When Mg3SeTe2 [P-3m1, #164] is calculated with LDA, the volume per atom is 24 Å³/atom.

When Ir2Ni2Ge3Si [Pm] (+3% biaxial strain in the (010) plane) is calculated with PET-MAD-S 1.6 (machine-learned potential), the volume per atom is 15 Å³/atom.

We ran GAM on MgLa2SiS6 [R-3, #148] and found that its elastic Debye temperature θD is 247.2 K.

When NaAgO2 [Pmmm, #47] is calculated with PBEsol+D3(BJ) (remark: doubtful: it includes the strain energy of another functional's geometry), the heat of formation is -0.7 eV atom⁻¹.

When NiAuCuIn [P4222, #93] is calculated with r²SCAN, the density is 12.19 g/cm3, the mean nearest-neighbor separation is 2.654 Å, the length of lattice vector a is 6.196 Å and the cell length c is 6.158 Å.

We ran BLYP on WPt2Se4STe [Cm, #8] and found that its D(E) averaged from about 0.2 eV below to about 0.2 eV above EF is 0.398 states/eV per atom.

When ε-O [C2/m] (at 6 GPa) is calculated with rev-vdW-DF2 (remark: doubtful), the mean nearest-neighbor separation is 1.212 Å.

When TiNiPtCu [Pmmm, #47] (6 GPa) is calculated with GGA-PBEsol, the volume per atom is 13 Å³/atom.

When Ti2AlRuN4 [P-6m2, #187] is calculated with HSE, the volume per atom is 9 Å³/atom.

We ran r2SCAN+rVV10 on α-nickel molybdate ((001) in-plane biaxial strain of +1.6%) (remark: doubtful) and found that its effective mass of electrons is 1.86 mₑ.

Experiment gives Al2Cu (I4/mcm) a band gap of 0 eV (Al2Cu type, a metal, no gap). We ran MN12-SX on θ-Al2Cu [I4/mcm, #140] and found that its calculated band gap Eg is 0.0 eV.

When Hf2CAs [P63/mmc] is calculated with HSE, the D(E) averaged from about 0.2 eV below to about 0.2 eV above EF is 0.369 states/eV per atom, the isotropic shear modulus μ (Hill approximation) is 121.2 GPa, the polycrystalline Young's modulus (Hill) is 297.7 GPa, the elastic stiffness coefficient c11 is 300.2 GPa, the elastic stiffness coefficient c12 is 95.73 GPa and the elastic stiffness coefficient c13 is 128.6 GPa.